Simulation summary

When a C-on-Si antisite (C_{Si}) in 4H-carborundum (4H polytype, charge 0, C3v symmetry, local vibrational mode: the 3rd highest of 3, mainly a stretch of C-C, in a phonon gap) is calculated with DFT-r2SCAN (remark: its lab check passed, but had no case like this), the harmonic isotope shift ν(¹³C) − ν(¹²C) for substitution of the defect C atom is -2.8 cm-1 and the change in harmonic wavenumber when one carbon-12 atom 1.69 Å from the defect's carbon is replaced by carbon-13 is -13.8 cm-1.

We ran r2SCAN+rVV10 on a free-standing HfO₂ slab (parent phase: antipolar orthorhombic Pbca, orientation: (100), cation layers: 3) (indexed with a = 10.0 Å, b = 5.2 Å, c = 5.0 Å, no adsorbates) (remark: not checked against measurements; it may have no barrier to the lower form; only metastable) and found that its average Bader charge per cation in cation layer 1 from the higher-E_vac surface is 2.55 e, its average Bader charge per cation in cation layer 2 from the higher-E_vac surface is 2.64 e and its average Bader charge per cation in cation layer 3 from the higher-E_vac surface is 2.57 e.

When the reaction Mo(HCOO)2* + HCOOH(g) → Mo(HCOO)3* + 0.5 H2(g) at the added Mo atom (originally bonded to 4 Mo) on Mo(110) with an adatom (1.75 nm² cell) is calculated with rev-vdW-DF2//r2SCAN+rVV10 (remark: not checked against measurements; a state may be metastable), the ΔE_rxn for the ligand-uptake step is -1.60 eV.

We ran optB86b-vdW on r2SCAN geometries on vacancy-mediated Ag diffusion in cubic nickel monoaluminide (NiAl) (space group Pm3̄m) (substitutional on the Al site, paired with V_Al) (remark: not checked against measurements; activation energies built on it missed their lab check) and found that its migration barrier in all three dimensions is 2.14 eV and its energy of the highest solute–vacancy exchange transition state above the lowest-energy solute–vacancy pair is 2.14 eV.

When an isolated pair of neutral Mn and In atoms (lowest electronic state found, spin-unrestricted) is calculated with scalar-relativistic r2SCAN, the ⟨S²⟩(R = 0.7 Å) is 0.00, the ⟨S²⟩(R = 0.8 Å) is 0.00, the ⟨S²⟩(R = 0.9 Å) is 0.26, the ⟨S²⟩(R = 1 Å) is 6.02, the ⟨S²⟩(R = 1.1 Å) is 6.02 and the ⟨S²⟩(R = 1.2 Å) is 3.19.

When the reaction Si-O + H2O → Si-OH + H-O of one molecule with one Si-O bond in fluorinated silicate glass (SiOF) containing 7 at.% F (Si₃₆F₈O₆₈ cell) (lowest value found among bonds of this type) is calculated with r2SCAN on r2SCAN+rVV10 geometries (remark: the same calculation in r2SCAN+rVV10 missed its lab check on reaction energies; the glass is a bond-switching model), the ΔE_rxn (vs. free molecule + empty glass, negative = favourable) is -0.28 eV.

We ran RPBE//rev-vdW-DF2 on the elementary step CH₃CHCH* → CH₃CCH* + H* at the Co/Si-terminated (100) surface of CoSi (remark: not checked against measurements) and found that its Δ_rE for separately adsorbed species is 0.87 eV.

When the gas-phase dissociative ionization e⁻ + Zr(MeCp) → Zr + MeCp⁺ + 2 e⁻ is calculated with B2GP-PLYP-D3(BJ)//ωB97X-D3(BJ) (remark: not checked against measurements; a ground state's spin is unsure; an electronic state is unsure; an atom's spin-orbit lowering may be too small), the thermodynamic energy threshold E_thr at 0 K is 11.78 eV.

We ran transition-state theory with Eckart tunneling on ωB97M-V//ωB97X-D3(BJ) on the gas-phase reaction Si(CH3)3(NHSi(CH3)3) + cyclo[OSiH2OSiH2OSiH2OSiH2] → Si(CH3)3(NHSiH2OSiH2OSiH2OSiH2OSi(CH3)3) (second reactant: a molecular model of a siloxane ring of four Si; surface modeled: silica) (remark: not checked against measurements) and found that its log₁₀ of the second-order rate constant (cm³ molecule⁻¹ s⁻¹) in the infinite-pressure limit at 100 °C is -34.2, its log₁₀ of the second-order rate constant (cm³ molecule⁻¹ s⁻¹) in the infinite-pressure limit at 200 °C is -30.7, its log₁₀ of the second-order rate constant (cm³ molecule⁻¹ s⁻¹) in the infinite-pressure limit at 300 °C is -28.4 and its log₁₀ of the second-order rate constant (cm³ molecule⁻¹ s⁻¹) in the infinite-pressure limit at 400 °C is -26.7.

When the reactant complex of the gas-phase reaction SiCl3(CH2CH2CH3) + HOSiH2OSiH2OH → SiCl2(CH2CH2CH3)(OSiH2OSiH2OH) + HCl (singlet; path: proton relay through the neighboring OH; second reactant: a molecular model of a pair of neighbouring silanols; surface modeled: silica) is calculated with PBE0-D3(BJ)//ωB97X-D3(BJ) (remark: not checked against measurements), the 298 K enthalpy referenced to the isolated reactants is -26.6 kJ/mol.

When a C atom (bonded to H, 2 C and Ru; one of 5 alike) of intact adsorbed RuCpEt(CO)2 on bare (0001)-oriented ruthenium surface (coverage = 0.99/nm2) is calculated with r2SCAN on r2SCAN+rVV10 geometries (remark: at best metastable, as a reacted form is lower), the initial-state Bader charge of C (no core hole) is -0.08 e, the Bader atomic charge q(C) in the core-hole final state, hole charge counted is -1.26 e, the number of electrons gained by the adsorbate on core-hole formation from Bader analysis, which overestimates the charge transfer is 0.75 and the range (max − min) of C 1s shifts over like atoms in the initial-state approximation is 0.24 eV.

When WO₂Cl₂* + H* → WO₂Cl* + HCl* on W(110) is calculated with harmonic transition-state theory on r2SCAN+rVV10//rev-vdW-DF2 (remark: the same calculation in rev-vdW-DF2 missed its lab check on barriers; probably too high; no saddle, and the path may rise further), the log10 k_b (s⁻¹ per site, unit coverages) at 300 °C is 9.0.

We ran optB88-vdW//rev-vdW-DF2 on the reaction NH3* + Cl* → NH2* + HCl* on Ni/Si-terminated NiSi(010) (axes b < a < c) (remark: the same calculation in rev-vdW-DF2 missed its lab check; a lower minimum lies just before the saddle) and found that its activation energy relative to the separately adsorbed reactants is 1.32 eV.

We ran transition-state theory on CCSD(T)//PBE0-D3(BJ) with Lindemann falloff on the gas-phase reaction Al(CH3CH(CH2)CH3)2(N(CH3)2) → Al(CH3CH(CH2)CH2)(CH3CH(CH2)CH3) + HN(CH3)2 (remark: the same calculation in ωB97M-V missed its lab check on main-group rates; the saddle lies below the separated products) and found that its base-10 logarithm of the reaction rate constant in s⁻¹ at 300 °C in N₂ at 100 Pa is -3.1.

When wurtzite ZnO alloyed with Cd at 25% of the cation sites ((0001) film, equibiaxial strain +1%, one SQS realization, cell contents Zn₃₆Cd₁₂O₄₈) is calculated with r2SCAN+rVV10 (remark: not checked against measurements), the square of the thickness-mode electromechanical coupling factor k_t is 14.1 %.

When Ag_Al in Al(111) (site depth 4.7 Å) is calculated with rev-vdW-DF2, the height h of Ag above the top atoms of the bare surface is -4.66 Å, the off-centre displacement of the silver atom is 0.04 Å, the minimum Ag–Al interatomic distance is 2.83 Å, the Bader charge of the silver atom is -1.05 e and the maximum host-atom displacement Δr_max is 0.04 Å.

When an O atom (bonded to 1 In, 1 Ga and 1 Zn; 2.91 Å from the defect) at interstitial H (charge -1; as H on metal; nearest metals Ga at 1.6 Å, Zn at 2.0 Å, Zn at 2.1 Å, Zn at 3.2 Å and Zn at 3.3 Å) in amorphous InGaZnO_x (In/Ga/Zn molar ratio 1/3/6) is calculated with LAK on r2SCAN geometries (remark: such values missed their lab check; a learned potential made the glass; usually not the lowest form at this charge), the ¹⁷O quadrupole coupling constant (C_Q) is 5.98 MHz.

When an O vacancy in amorphous Ga-Zn oxide (Ga:Zn = 1:1) is calculated with HISS (remark: a learned potential made the glass; not checked against measurements), the standard deviation among samples of the (+2/0) adiabatic transition level, each charge's most stable site is 0.21 eV.

We ran DFT-HSE06 on tetragonal (P42/nmc) Hf0.5Zr0.5O2 with Ga on 6.25% of the cation sites, Sc on 6.25% of the cation sites and compensating vacancies on 3.12% of the O sites (stress-free, one quasi-random Hf14Zr14Ga2Sc2O62 cell) (remark: not checked against measurements) and found that its mean optical dielectric constant is 4.51.

When W on B's site in BN (space group F-43m) (in the growth that favours it most, with chemical potentials relative to the elements of 0 eV for W and -1.6 eV for B) is calculated with r2SCAN with HSE06 band edges (remark: not converged with the cell's size; the defect may not keep this charge in a larger cell; not checked against measurements), the defect formation energy at the valence band maximum (q = -2) is 23.83 eV.

When the reaction [C6H5N]H* + MoCl5 → [C6H5N]MoCl4* + HCl at a full inhibitor layer of aniline (bound by aniline → C6H6N* + H*; 1.4 per nm²), less one molecule per cell, on dried amorphous SiO₂ with 1.4 × 10¹⁴ free OH/cm² and strained, exposed surface Si (surface cell area 1.45 nm²) is calculated with optB88-vdW//r2SCAN+rVV10 (remark: not checked against measurements; one patch of a glass that a learned potential made; the slab has a lower form), the ΔE‡ relative to the separated reactants is 0.83 eV, the activation barrier relative to the adsorbed state is 1.84 eV, the reaction energy to the adsorbed products, relative to the separated reactants is -0.38 eV and the net reaction energy with reactants and products at infinite separation is -0.10 eV.

We ran CCSD(T)//ωB97X-D3(BJ) on the reaction Hf(OH)₂(g) → Hf(OH)(g) + OH(g) (remark: not checked against measurements) and found that its dissociation energy at 0 K is 5.67 eV.

When the aqueous cleavage of the Si-O bond of Si(CH3)3-OSi(OH)3 (a cluster model of a silylated oxide or low-k film) by water (helped by ethylenediamine) (with 3 extra explicit water molecules and 1 M etchant, via an associative route) is calculated with ωB97M-V/SMD//B3LYP-D4 (remark: this method missed its lab check), the electronic energy of the pre-reaction complex with respect to the separated reactants is -68.1 kJ/mol, the ΔE_elec of TS1 (Si-O formation) vs. separated reactants is 25.6 kJ/mol, the E_elec rel. to isolated reactants (INT, adduct) is 1.3 kJ/mol, the electronic energy ΔE of the second TS (rupture of the Si–O bond) measured from the separated reactants is 3.8 kJ/mol and the E_el(product complex) − E_el(separated reactants) is -52.7 kJ/mol.

When the reaction Ru(tmm)(CO)3 → Ru(tmm)(CO)2* + CO* (Ru(tmm)(CO)3 = tricarbonyl(trimethylenemethane)ruthenium) at a full inhibitor layer of 1-hexyne (bound by BuCCH → C6H9* + ½ H2; 6.1 per nm²), less one molecule per cell, on Cu (111), bare (surface cell area 1.48 nm²) is calculated with optB88-vdW//r2SCAN+rVV10 (remark: not checked against measurements; the inhibitors move aside, over an unknown barrier; the top may be a constrained point on the way into the layer), the ΔE‡ relative to the separated reactants is 1.46 eV and the ΔE‡ shift of the TS level by the inhibitor (inhibited − uninhibited, best site on each) is 1.50 eV.